Calculations on an Os(0001)/Sb2O3(100) (valentinite structure) stack with r²SCAN+rVV10 yield an interfacial separation of 2.49 angstrom.
Calculations on a NiAl(110)/YAlO3(100) (orthorhombic perovskite structure) stack with r²SCAN+rVV10 yield an interfacial separation of 1.89 angstrom.
With r²SCAN+rVV10, we obtain for a Sb(0001)/NaCl(110) (rock salt structure) stack an interfacial separation of 2.98 angstrom.
Calculations on Cu(001) on TiO2(110) (rutile structure) with r²SCAN+rVV10 yield an interfacial separation of 1.69 angstrom.
With r²SCAN+rVV10, we obtain for a CuAu(101)/HfSiO4(100) (zircon structure) stack an interfacial separation of 2.06 angstrom.
Calculations on a Sn(100)/Li2CO3(001) (zabuyelite structure) stack with r²SCAN+rVV10 yield an interfacial separation of 3.27 angstrom.
Calculations on an Au(111)/YF3(010) (β-YF3 structure) stack with r²SCAN+rVV10 yield an interfacial separation of 2.77 angstrom.
Calculations on a Cd(0001)/Al2O3(0001) (corundum structure) stack with r²SCAN+rVV10 yield an interfacial separation of 2.28 angstrom.
Calculations on an Ag(001)/TaN(001) (rock salt structure) stack with r²SCAN+rVV10 yield an interfacial separation of 2.44 angstrom.
With r²SCAN+rVV10, we obtain for a Cu(001)/AlF3(10−10) (rhombohedral trifluoride structure) stack an interfacial separation of 2.41 angstrom.
With r²SCAN+rVV10, we obtain for Nb(110) on Zr-ended CaZrO3(010) (orthorhombic perovskite structure) an interfacial separation of 2.10 angstrom.
With r²SCAN+rVV10, we obtain for Pb(111) on CaO(001) (rock salt structure) an interfacial separation of 3.05 angstrom.